Computed values

coincidence interface of Si-terminated NiSi2(111) with Ta-terminated WC-type TaN(0001), surface cell ratio 7:12, misorientation 10.9°, ε1 = -1% and ε2 = -1% in TaN / r2SCAN (remark: not checked against measurements; an idealized interface) / work of separation on the NiSi2 side of the interface, with the NiSi2 interfacial layer left behind: 2.13 J m-2